Simulation summary

Pb6SSeTe4 (P3m1, trigonal); vdW-DF-cx; reciprocal of the direction-averaged inverse hole effective mass: 0.155 m_0
LiMn2GaO4 (I-42m, tetragonal); HISS (remark: not the ground state); reciprocal of the direction-averaged inverse hole effective mass: 1.401 m_0; highest spin moment of any atom: 4.295 Bohr magnetons
ordered Mg0.5Cd0.5O (R3m, rhombohedral); PBEsol (remark: doubtful); reciprocal of the direction-averaged inverse hole effective mass: 0.589 m_0
PdAl2F6 (Fm-3m, cubic); TASK; reciprocal of the direction-averaged inverse hole effective mass: 1.765 m_0
AgZnAsO4 (I-4, tetragonal); HLE16 (remark: doubtful); reciprocal of the direction-averaged inverse hole effective mass: 2.423 m_0
Zr2PtS6 (P-3m1, trigonal); TASK; reciprocal of the direction-averaged inverse hole effective mass: 1.230 m_0
wolframite-type GaNbO4; TASK (remark: doubtful); reciprocal of the direction-averaged inverse hole effective mass: 2.215 m_0
RbCdSb (P63/mmc, hexagonal); MGGAC; reciprocal of the direction-averaged inverse hole effective mass: 0.159 m_0